Computed values

GaInS2, 2D slab, biaxial in-plane strain ε = -2%; WC; effective mass of electrons: 0.22 mₑ
orthorhombic GaAlIn2O6 (Imm2); DFT (PBE); effective mass of electrons: 0.40 mₑ